Simulation summary

LiLuRuH6 [F-43m] | r2SCAN | ρ: 6.314 g/cm³ | nearest-neighbor distance averaged over all atoms: 1.838 Å | lattice parameter a: 6.724 Å | average Li-site bond length (12 nearest neighbors): 2.377 Å
Ge5C3 [R3m] | r2SCAN | ρ: 5.423 g/cm³ | nearest-neighbor distance averaged over all atoms: 1.968 Å | lattice parameter a: 3.186 Å | c-axis lattice parameter: 41.72 Å | average C-site bond length (4 nearest neighbors): 1.968 Å
KLiZnSe2 [I-4m2] | r2SCAN | ρ: 3.856 g/cm³ | nearest-neighbor distance averaged over all atoms: 2.714 Å | lattice parameter a: 4.101 Å | c-axis lattice parameter: 13.80 Å | average Zn-site bond length (4 nearest neighbors): 2.512 Å
zincblende mercury selenide [F-43m], -1% biaxial strain in the (110) plane | r2SCAN | ρ: 7.929 g/cm³ | nearest-neighbor distance averaged over all atoms: 2.670 Å | shortest Se nearest-neighbour distance: 2.670 Å | longest center-to-vertex distance in the Se coordination polyhedron: 2.670 Å | relative change in the (110) interplanar spacing: 1.069 %; vs measured: unstrained HgSe (sphalerite, F-43m): density = 8.25 g/cm³
SrCaNb2N2O4 [I4mm] | r2SCAN | ρ: 4.815 g/cm³ | nearest-neighbor distance averaged over all atoms: 2.024 Å | lattice parameter a: 5.479 Å | c-axis lattice parameter: 9.318 Å | average distance between Sr and its 8 nearest neighbours: 2.707 Å | average distance between Ca and its 8 nearest neighbours: 2.645 Å
CaAl2SnO6 [R3] | r2SCAN | ρ: 4.986 g/cm³ | nearest-neighbor distance averaged over all atoms: 1.932 Å | lattice parameter a: 5.161 Å | c-axis lattice parameter: 13.37 Å | average Al-site bond length (6 nearest neighbors): 1.936 Å
Na3As (sodium arsenide) [P63/mmc] | PBEsol | ρ: 2.435 g/cm³ | nearest-neighbor distance averaged over all atoms: 2.931 Å | lattice parameter a: 5.030 Å | c-axis lattice parameter: 8.958 Å | average As-site bond length (11 nearest neighbors): 3.118 Å; vs measured: density = 2.37 g/cm³ (Na3As type, X-ray density), a = 5.098, c = 9 Å (AsNa3 type (hP8))
Mg2Zn5S7 [R3m] | HSE06 | ρ: 3.434 g/cm³ | nearest-neighbor distance averaged over all atoms: 2.360 Å | lattice parameter a: 3.881 Å | c-axis lattice parameter: 66.71 Å | average Zn-site bond length (4 nearest neighbors): 2.363 Å
ScMoN3 [Cmcm] | PBEsol | ρ: 5.125 g/cm³ | nearest-neighbor distance averaged over all atoms: 1.920 Å | lattice parameter a: 3.308 Å | b: 12.50 Å | c-axis lattice parameter: 5.733 Å | average Sc-site bond length (5 nearest neighbors): 2.258 Å
Ti2NiAl3 [R-3m] | r2SCAN | ρ: 4.429 g/cm³ | nearest-neighbor distance averaged over all atoms: 2.588 Å | lattice parameter a: 5.097 Å | c-axis lattice parameter: 11.77 Å | average Ni-site bond length (6 nearest neighbors): 2.452 Å
BaCu2S2 [P-3m1] | HSE06 | ρ: 5.323 g/cm³ | nearest-neighbor distance averaged over all atoms: 2.531 Å | lattice parameter a: 4.094 Å | c-axis lattice parameter: 7.061 Å | average Ba-site bond length (6 nearest neighbors): 3.094 Å
Cu3VO3Te [R3m] | HSE06 | ρ: 4.821 g/cm³ | nearest-neighbor distance averaged over all atoms: 1.937 Å | lattice parameter a: 7.926 Å | c-axis lattice parameter: 7.924 Å | average O-site bond length (4 nearest neighbors): 2.047 Å
NbTiSSe3 [P3m1] | r2SCAN+D3(BJ) | ρ: 5.288 g/cm³ | nearest-neighbor distance averaged over all atoms: 2.537 Å | lattice parameter a: 3.434 Å | c-axis lattice parameter: 12.60 Å | average Ti-site bond length (6 nearest neighbors): 2.508 Å
Pd2Si3 [P63/mmc] | r2SCAN | ρ: 6.266 g/cm³ | nearest-neighbor distance averaged over all atoms: 2.462 Å | lattice parameter a: 3.858 Å | c-axis lattice parameter: 12.22 Å | average Pd-site bond length (8 nearest neighbors): 2.528 Å
HfTiNi2W2 [Imm2] | r2SCAN | ρ: 12.83 g/cm³ | nearest-neighbor distance averaged over all atoms: 2.612 Å | lattice parameter a: 4.991 Å | b: 4.998 Å | c-axis lattice parameter: 7.382 Å | average distance between Ni and its 6 nearest neighbours: 2.535 Å
Mg2AuN [R-3m] | r2SCAN | ρ: 7.487 g/cm³ | nearest-neighbor distance averaged over all atoms: 2.307 Å | lattice parameter a: 3.192 Å | c-axis lattice parameter: 19.58 Å | average Mg-site bond length (3 nearest neighbors): 2.111 Å
ScSeF [C2/m] | r2SCAN+D3(BJ) | ρ: 4.468 g/cm³ | nearest-neighbor distance averaged over all atoms: 2.326 Å | lattice parameter a: 9.445 Å | b: 3.723 Å | c-axis lattice parameter: 6.334 Å | conventional unit cell angle β: 107.4 deg
Hf3TaPd2Sb6 [Fmm2] | r2SCAN | ρ: 10.60 g/cm³ | nearest-neighbor distance averaged over all atoms: 2.879 Å | lattice parameter a: 7.760 Å | b: 7.935 Å | c-axis lattice parameter: 16.90 Å | average distance between Ta and its 9 nearest neighbours: 2.926 Å
K2BiO3F [I4mm] | HSE06 | ρ: 5.034 g/cm³ | nearest-neighbor distance averaged over all atoms: 2.243 Å | lattice parameter a: 4.119 Å | c-axis lattice parameter: 13.77 Å | average Bi-site bond length (6 nearest neighbors): 2.083 Å
ZrSSe [P3m1] | r2SCAN+D3(BJ) | ρ: 4.645 g/cm³ | nearest-neighbor distance averaged over all atoms: 2.619 Å | lattice parameter a: 3.727 Å | c-axis lattice parameter: 18.03 Å | average Zr-site bond length (6 nearest neighbors): 2.626 Å
CrTaF6 [Fm-3m] | r2SCAN | ρ: 4.057 g/cm³ | nearest-neighbor distance averaged over all atoms: 1.974 Å | lattice parameter a: 8.282 Å | average Cr-site bond length (6 nearest neighbors): 2.199 Å
CdSrMgMoO6 [F-43m] | r2SCAN | ρ: 5.781 g/cm³ | nearest-neighbor distance averaged over all atoms: 2.086 Å | lattice parameter a: 7.820 Å | average Cd-site bond length (12 nearest neighbors): 2.765 Å
Rh3PdPt2O6 [C2/m] | r2SCAN | ρ: 10.46 g/cm³ | nearest-neighbor distance averaged over all atoms: 2.002 Å | lattice parameter a: 5.218 Å | b: 9.038 Å | c-axis lattice parameter: 6.313 Å | conventional unit cell angle β: 106.0 deg
IrAgZn4Si2 [P-6m2] | PBEsol | ρ: 8.479 g/cm³ | nearest-neighbor distance averaged over all atoms: 2.513 Å | lattice parameter a: 4.161 Å | c-axis lattice parameter: 8.069 Å | average Ag-site bond length (11 nearest neighbors): 2.678 Å
ScAuPtZn [F-43m] | r2SCAN | ρ: 12.55 g/cm³ | nearest-neighbor distance averaged over all atoms: 2.784 Å | lattice parameter a: 6.430 Å | average Au-site bond length (8 nearest neighbors): 2.784 Å
SrMgIn2 [Fm-3m] | r2SCAN | ρ: 5.140 g/cm³ | nearest-neighbor distance averaged over all atoms: 3.297 Å | lattice parameter a: 7.614 Å | average Sr-site bond length (8 nearest neighbors): 3.297 Å
CuGaSTe [I212121] | r2SCAN | ρ: 5.348 g/cm³ | nearest-neighbor distance averaged over all atoms: 2.397 Å | lattice parameter a: 5.654 Å | b: 5.713 Å | c-axis lattice parameter: 11.26 Å | average Ga-site bond length (4 nearest neighbors): 2.474 Å
Mg2ZnIn2Se6 [P1] | PBEsol | ρ: 4.632 g/cm³ | nearest-neighbor distance averaged over all atoms: 2.505 Å | lattice parameter a: 7.119 Å | b: 7.126 Å | c-axis lattice parameter: 7.808 Å | average distance between Zn and its 4 nearest neighbours: 2.458 Å
In4As3N [Pm-3m] | r2SCAN | ρ: 7.002 g/cm³ | nearest-neighbor distance averaged over all atoms: 2.745 Å | lattice parameter a: 5.491 Å | average distance between N and its 6 nearest neighbours: 2.745 Å | average distance between As and its 6 nearest neighbours: 2.745 Å
Zn4AlGa3O10 [Fmm2] | r2SCAN | ρ: 5.779 g/cm³ | nearest-neighbor distance averaged over all atoms: 1.887 Å | lattice parameter a: 7.531 Å | b: 13.24 Å | c-axis lattice parameter: 7.579 Å | average Zn-site bond length (7 nearest neighbors): 2.308 Å
CsAgI2 [P4/nmm] | HSE06 | ρ: 4.642 g/cm³ | nearest-neighbor distance averaged over all atoms: 3.135 Å | lattice parameter a: 5.685 Å | c-axis lattice parameter: 10.95 Å | average Ag-site bond length (5 nearest neighbors): 2.987 Å
YSc2Rh3Ni3In3 [Imm2] | r2SCAN | ρ: 8.492 g/cm³ | nearest-neighbor distance averaged over all atoms: 2.722 Å | lattice parameter a: 4.566 Å | b: 13.70 Å | c-axis lattice parameter: 6.303 Å | average distance between Sc and its 8 nearest neighbours: 2.739 Å